First-principles data

r²SCAN run on Pd1 Si1 Zr4 [P4/mcc] finished: calculated energy gap = 0.0 eV
r²SCAN run on FrRbSnO3 [C2/c] finished: calculated energy gap = 2.5 eV
HSE run on B13 Cs3 H16 [P23] finished: calculated energy gap = 6.2 eV
r²SCAN+U run on Ge2 Ni1 O8 Sr3 [P-3m1] finished: calculated energy gap = 4.2 eV
HSE run on In2 N4 Sr3 [C2/c] finished: calculated energy gap = 1.8 eV
r²SCAN+rVV10 run on Cs1 Se3 Ta1 [P63mc] finished: calculated energy gap = 0.1 eV
HSE run on BiZrS2 [C2/c] finished: calculated energy gap = 0.0 eV
HSE run on KAlMo2O8 (potassium aluminum molybdate) [P-3m1] finished: calculated energy gap = 5.4 eV
HSE run on Fe3 O24 P6 Sn2 Ti1 [R3] finished: calculated energy gap = 1.3 eV
HSE run on Cs2 S1 Se2 Si1 [C2/m] finished: calculated energy gap = 3.6 eV
HSE run on Bi2 Cs2 S5 Zn1 [Pnma] finished: calculated energy gap = 2.4 eV
HSE run on LiAlS2 [Pna21] finished: calculated energy gap = 5.3 eV
HSE run on β-zinc oxalate finished: calculated energy gap = 5.2 eV
HSE run on TmNiO3 [Pnma] (remark: 4f levels left out) finished: calculated energy gap = 0.1 eV
r²SCAN+rVV10 run on Cl6 Cs5 Na1 [C2/m] finished: calculated energy gap = 5.2 eV
GW (G0W0@r²SCAN) run on Hf2 Mg1 O5 [Cmcm] finished: calculated energy gap = 7.2 eV
HSE run on Li1 Pm1 S2 [R-3m] (remark: 4f levels left out) finished: calculated energy gap = 2.6 eV
r²SCAN run on In3 N2 Zr7 [Cmmm] finished: calculated energy gap = 0.0 eV
HSE run on Ca3 Ni1 O6 Ti1 [R-3c] finished: calculated energy gap = 4.6 eV
HSE run on B1 Cs2 Na1 P2 [C2/m] finished: calculated energy gap = 2.4 eV
HSE run on Al3 Ga1 Li4 O8 [R-3m] finished: calculated energy gap = 7.5 eV
HSE run on F7 Mn1 Tl1 Zr1 [Cmcm] finished: calculated energy gap = 5.7 eV
HSE run on As1 Ba1 Cr1 O6 [P312] finished: calculated energy gap = 2.6 eV
HSE run on C7H6ClNO5 [P21] finished: calculated energy gap = 4.9 eV